GGA-PBEsol run on tetragonal Ga1 Mg1 Pt5 (space group P4/mmm), neutral interstitial boron (B_i), 28-atom cell, from the pure elements finished: formation energy = -0.7 eV
GGA-PBEsol run on rhombohedral Au1 Cr1 Te2(10-10) (space group R-3m), 4.6 Å film finished: calculated band gap = 0.0 eV